Computed values

amorphous In-Ga-Zn-O (In:Ga:Zn = 4:1:1), O atom (bonded to 1 In and 3 Zn at 1.99 to 2.22 Å), quenched structure 5, no defects / HSE06 on r²SCAN geometries (remark: such values missed their lab check; a learned potential made the glass) / C_Q(¹⁷O): -1.90 MHz
amorphous In-Ga-O with In:Ga = 1:2, O atom (bonded to 3 Ga; 2.88 Å from the defect) at an O vacancy (charge +2; the missing O was bonded to 1 In and 2 Ga; nearest metals Ga at 2.1 Å, In at 2.1 Å, Ga at 2.2 Å, Ga at 2.6 Å and Ga at 3.4 Å) / DFT-r2SCAN (remark: such values missed their lab check; a learned potential made the glass) / C_Q(¹⁷O): 4.37 MHz / asymmetry η$_{Q}$ of the quadrupole coupling tensor: 0.47
amorphous InGaZnO4 of low density (4.75 g/cm³), O atom (bonded to 2 In and 1 Zn; 1.97 Å from the defect) at an O vacancy (charge +2; the missing O was bonded to 3 In and 1 Ga; nearest metals In at 2.0 Å, In at 2.2 Å, Ga at 2.4 Å, In at 2.8 Å and Zn at 3.6 Å) / LAK on r²SCAN geometries (remark: such values missed their lab check; a learned potential made the glass; includes a lasting rearrangement of the glass) / C_Q(¹⁷O): 4.19 MHz
amorphous Ga-Zn-O with Ga:Zn = 5:1, O atom (bonded to 2 Ga and 1 Zn; 2.78 Å from the defect) at an O vacancy (charge +2; the missing O was bonded to 2 Ga and 1 Zn; nearest metals Ga at 2.1 Å, Ga at 2.5 Å, Zn at 2.6 Å, Ga at 2.9 Å and Ga at 3.3 Å) / DFT-r2SCAN (remark: such values missed their lab check; a learned potential made the glass; includes a lasting rearrangement of the glass) / C_Q(¹⁷O): 4.91 MHz / asymmetry η$_{Q}$ of the quadrupole coupling tensor: 0.17
amorphous In-Ga-Zn-O (In:Ga:Zn = 1:3:6), O atom (bonded to 2 Ga and 2 Zn; 3.71 Å from the defect) at interstitial H (charge +1; as a hydroxyl; nearest metals Ga at 2.4 Å, Ga at 2.5 Å, Zn at 2.6 Å, Zn at 2.7 Å and Ga at 2.9 Å) / DFT-r2SCAN (remark: such values missed their lab check; a learned potential made the glass) / C_Q(¹⁷O): 3.85 MHz / asymmetry η$_{Q}$ of the quadrupole coupling tensor: 0.49
amorphous In-Zn-O with In:Zn = 1:5, O atom (bonded to 1 In and 3 Zn; 2.72 Å from the defect) at interstitial H (charge -1; as H on metal; nearest metals Zn at 1.6 Å, In at 1.9 Å, Zn at 2.2 Å, Zn at 3.1 Å and In at 3.2 Å) / HSE06 on r²SCAN geometries (remark: such values missed their lab check; a learned potential made the glass; usually not the lowest form at this charge; includes a lasting rearrangement of the glass) / C_Q(¹⁷O): 1.78 MHz
amorphous In-Ga-Zn-O (In:Ga:Zn = 2:3:1), O atom (bonded to 2 In, 1 Ga and 1 Zn at 1.85 to 2.24 Å), quenched structure 3, no defects / HSE06 on r²SCAN geometries (remark: such values missed their lab check; a learned potential made the glass) / C_Q(¹⁷O): -2.71 MHz
amorphous Ga-Zn-O with Ga:Zn = 1:1, O atom (bonded to 1 Ga and 2 Zn at 1.82 to 1.93 Å), quenched structure 5, no defects / DFT-r2SCAN (remark: such values missed their lab check; a learned potential made the glass; the sign means little, as η is near 1) / C_Q(¹⁷O): -3.87 MHz / asymmetry η$_{Q}$ of the quadrupole coupling tensor: 0.94
amorphous In-Zn-O with In:Zn = 1:2, O atom (bonded to 2 In and 2 Zn; 2.29 Å from the defect) at an O vacancy holding one H (charge +1; as H on metal; the missing O was bonded to 5 Zn; nearest metals Zn at 1.9 Å, Zn at 2.0 Å, Zn at 2.1 Å, Zn at 2.4 Å and Zn at 2.5 Å) / LAK on r²SCAN geometries (remark: such values missed their lab check; a learned potential made the glass) / C_Q(¹⁷O): 2.40 MHz
amorphous In-Zn-O with In:Zn = 1:3, O atom (bonded to 1 In and 3 Zn; 3.27 Å from the defect) at interstitial H (charge +1; as a hydroxyl; nearest metals Zn at 2.3 Å, Zn at 2.4 Å, In at 2.7 Å, Zn at 2.9 Å and Zn at 3.2 Å) / LAK on r²SCAN geometries (remark: such values missed their lab check; a learned potential made the glass; includes a lasting rearrangement of the glass) / C_Q(¹⁷O): -2.93 MHz
amorphous Ga-Zn oxide (Ga:Zn = 1:5), O atom (bonded to 1 Ga and 2 Zn; 2.64 Å from the defect) at interstitial H (charge -1; as a hydroxyl; nearest metals Zn at 2.3 Å, Zn at 2.5 Å, Zn at 2.8 Å, Zn at 3.0 Å and Zn at 3.4 Å) / HSE06 on r²SCAN geometries (remark: such values missed their lab check; a learned potential made the glass; metals trap two of the electrons, and in HSE06 such forms are almost never as stable as charge +1; includes a lasting rearrangement of the glass) / C_Q(¹⁷O): 4.06 MHz
a-Ga$_{2}$O$_{3}$, O atom (bonded to 3 Ga; 3.78 Å from the defect) at interstitial H (charge +1; as a hydroxyl; nearest metals Ga at 2.5 Å, Ga at 2.5 Å, Ga at 2.8 Å, Ga at 2.9 Å and Ga at 3.2 Å) / DFT-r2SCAN (remark: such values missed their lab check; a learned potential made the glass; includes a lasting rearrangement of the glass) / C_Q(¹⁷O): 6.07 MHz / asymmetry η$_{Q}$ of the quadrupole coupling tensor: 0.17
amorphous In-Ga-Zn-O (In:Ga:Zn = 5:1:6), O atom (bonded to 1 In and 3 Zn; 3.21 Å from the defect) at an O vacancy holding one H (charge -1; as H on metal; the missing O was bonded to 1 In and 2 Zn; nearest metals Zn at 1.9 Å, Zn at 2.0 Å, In at 2.4 Å, In at 2.7 Å and Zn at 2.8 Å) / LAK on r²SCAN geometries (remark: such values missed their lab check; a learned potential made the glass; metals trap two of the electrons, and in HSE06 such forms are almost never as stable as charge +1; the sign means little, as η is near 1) / C_Q(¹⁷O): 1.33 MHz
amorphous In-Ga-Zn oxide (In:Ga:Zn = 3:2:1), O atom (bonded to 3 In and 1 Ga; 2.82 Å from the defect) at an O vacancy (charge +2; the missing O was bonded to 4 In; nearest metals In at 2.3 Å, In at 2.4 Å, In at 2.6 Å, In at 2.7 Å and Ga at 3.3 Å) / HSE06 on r²SCAN geometries (remark: such values missed their lab check; a learned potential made the glass; the structure isn't a minimum in HSE06) / C_Q(¹⁷O): 2.17 MHz
amorphous In-Zn oxide (In:Zn = 2:1), O atom (bonded to 2 In and 2 Zn; 3.94 Å from the defect) at interstitial H (charge +1; as a hydroxyl; nearest metals In at 2.5 Å, In at 2.6 Å, Zn at 2.7 Å, In at 2.8 Å and Zn at 2.9 Å) / DFT-r2SCAN (remark: such values missed their lab check; a learned potential made the glass; the sign means little, as η is near 1) / C_Q(¹⁷O): -2.01 MHz / asymmetry η$_{Q}$ of the quadrupole coupling tensor: 0.92
amorphous In-Ga-Zn-O (In:Ga:Zn = 2:1:1), O atom (bonded to 1 In, 1 Ga and 1 Zn; to 1 In, 1 Ga and 2 Zn without the defect; 2.92 Å from the defect) at an O vacancy (charge +2; the missing O was bonded to 1 In, 2 Ga and 1 Zn; nearest metals Ga at 2.1 Å, Ga at 2.3 Å, In at 2.7 Å, Ga at 3.0 Å and Zn at 3.0 Å) / LAK on r²SCAN geometries (remark: such values missed their lab check; a learned potential made the glass; includes a lasting rearrangement of the glass) / C_Q(¹⁷O): 2.35 MHz
amorphous Ga-Zn-O with Ga:Zn = 1:2, O atom (bonded to 1 Ga and 3 Zn; 2.87 Å from the defect) at an O vacancy holding one H (charge +1; as H on metal; the missing O was bonded to 1 Ga and 2 Zn; nearest metals Ga at 1.7 Å, Zn at 2.0 Å, Zn at 2.1 Å, Ga at 3.0 Å and Zn at 3.4 Å) / DFT-r2SCAN (remark: such values missed their lab check; a learned potential made the glass) / C_Q(¹⁷O): -2.60 MHz / asymmetry η$_{Q}$ of the quadrupole coupling tensor: 0.30
amorphous In-Ga-Zn-O (In:Ga:Zn = 10:1:1), O atom (bonded to 3 In and 1 Ga; 3.46 Å from the defect) at an O vacancy (charge 0; the missing O was bonded to 2 Ga and 1 Zn; nearest metals Ga at 1.5 Å, Ga at 1.7 Å, Zn at 2.1 Å, Ga at 3.2 Å and In at 3.5 Å) / DFT-r2SCAN (remark: such values missed their lab check; a learned potential made the glass; it may ionize in a larger cell) / C_Q(¹⁷O): 3.56 MHz / asymmetry η$_{Q}$ of the quadrupole coupling tensor: 0.46
amorphous Ga-Zn-O with Ga:Zn = 2:1, O atom (bonded to 2 Ga and 1 Zn; 2.56 Å from the defect) at an O vacancy with one H 2.8 Å away (charge -1; as H on metal; the missing O was bonded to 2 Ga and 1 Zn; the metals nearest to the vacant site are Ga at 1.5 Å, Ga at 1.5 Å, Zn at 2.6 Å, Ga at 3.5 Å and Zn at 3.5 Å) / LAK on r²SCAN geometries (remark: such values missed their lab check; a learned potential made the glass; metals trap two of the electrons) / C_Q(¹⁷O): 4.79 MHz
amorphous In-Ga-Zn oxide (In:Ga:Zn = 1:1:4), O atom (bonded to 4 Zn; 2.92 Å from the defect) at interstitial H (charge -1; as a hydroxyl; nearest metals Zn at 2.3 Å, Zn at 2.5 Å, Zn at 2.5 Å, Zn at 2.6 Å and Ga at 2.9 Å) / DFT-r2SCAN (remark: such values missed their lab check; a learned potential made the glass; it may ionize in a larger cell; metals trap two of the electrons, and in HSE06 such forms are almost never as stable as charge +1; includes a lasting rearrangement of the glass) / C_Q(¹⁷O): -1.86 MHz / asymmetry η$_{Q}$ of the quadrupole coupling tensor: 0.51
amorphous In-Zn-O with In:Zn = 5:1, O atom (bonded to 3 In and 1 Zn; 3.40 Å from the defect) at an O vacancy holding two H (charge +2; as one H on metal and a hydroxyl; the missing O was bonded to 3 In; nearest metals In at 1.9 Å, In at 2.2 Å, In at 2.7 Å, In at 3.1 Å and In at 3.3 Å) / DFT-r2SCAN (remark: such values missed their lab check; a learned potential made the glass) / C_Q(¹⁷O): -2.14 MHz / asymmetry η$_{Q}$ of the quadrupole coupling tensor: 0.53
amorphous In-Ga-Zn-O (In:Ga:Zn = 1:1:2), O atom (bonded to 2 Ga and 1 Zn at 1.85 to 2.00 Å), quenched structure 8, no defects / DFT-r2SCAN (remark: such values missed their lab check; a learned potential made the glass) / C_Q(¹⁷O): 4.62 MHz / asymmetry η$_{Q}$ of the quadrupole coupling tensor: 0.05
amorphous In-Ga-O with In:Ga = 3:1, O atom (bonded to 3 In and 1 Ga; 2.97 Å from the defect) at an O vacancy (charge +2; the missing O was bonded to 2 In and 1 Ga; nearest metals In at 2.3 Å, Ga at 2.3 Å, In at 2.4 Å, Ga at 3.2 Å and In at 3.4 Å) / DFT-r2SCAN (remark: such values missed their lab check; a learned potential made the glass; includes a lasting rearrangement of the glass) / C_Q(¹⁷O): -2.86 MHz / asymmetry η$_{Q}$ of the quadrupole coupling tensor: 0.68
amorphous In-Ga-Zn-O (In:Ga:Zn = 3:1:1), O atom (neighbours In at 2.11 Å (which has 6 O), In at 2.11 Å (5 O), In at 2.17 Å (6 O), In at 2.58 Å (4 O); 3.72 Å from the defect) at an O vacancy holding one H (charge -1; as H on metal; the missing O was bonded to 2 In and 2 Zn; nearest metals Zn at 1.9 Å, In at 2.2 Å, In at 2.3 Å, Zn at 2.3 Å and Zn at 3.0 Å) / DFT-r2SCAN (remark: such values missed their lab check; a learned potential made the glass; it may ionize in a larger cell; metals trap two of the electrons, and in HSE06 such forms are almost never as stable as charge +1) / C_Q(¹⁷O): -1.49 MHz / asymmetry η$_{Q}$ of the quadrupole coupling tensor: 0.23